DFT results

Crystal	Case	Theory	Remark	Result
threefold-coordinated Ge atom with one dangling bond and three O neighbours, near the interface between GeO$_2$ and Ge(001)	3.7 Å into the amorphous GeO2 from interface 2, total charge 0, reaction: Ge• + H2O → Ge-OH + H	RPBE + transition-state theory with a kT/h prefactor	one path at one site in one model; the released atom ends up bonded, not free; the reactants have a lower arrangement; not checked against measurements	log10 of the zero-point-energy-corrected forward reaction frequency in Hz (s⁻¹) at 125 °C -6.2; log10 of the zero-point-energy-corrected forward reaction frequency in Hz (s⁻¹) at 400 °C 1.8
SiO2 on Si(001)	Si dangling bond (backed by three Si, a centre of the Pb family) near the interface, 0.9 Å into the Si from interface 1, total charge 0, reaction: Si-H + H′2 → Si-H′ + HH′	r²SCAN+rVV10 + transition-state theory with a kT/h prefactor	one path at one site in one model; the same calculation in HSE06 missed its lab check	log10 of the zero-point-energy-corrected forward reaction frequency in Hz (s⁻¹) at 125 °C -20.3; log10 of the zero-point-energy-corrected forward reaction frequency in Hz (s⁻¹) at 400 °C -6.5; base-10 logarithm of the reverse rate constant (s⁻¹) including zero-point energy at 125 °C -18.2; base-10 logarithm of the reverse rate constant (s⁻¹) including zero-point energy at 400 °C -5.2
threefold-coordinated Si atom (two Si neighbors, one O neighbor, one dangling bond) near the substrate interface in Si(001)/SiO$_2$/HfO$_2$ model 2	0.5 Å into the Si from interface 1, the upper (001) face of Si against SiO2, total charge 0, reaction: Si• + HF → Si-F + H	HISS + transition-state theory with a kT/h prefactor	one path at one site in one model; the released atom ends up bonded, not free; an end point may not be fully relaxed; the reactants have a lower arrangement; not checked against measurements	log10 of the zero-point-energy-corrected forward reaction frequency in Hz (s⁻¹) at 125 °C 0.1; log10 of the zero-point-energy-corrected forward reaction frequency in Hz (s⁻¹) at 400 °C 5.6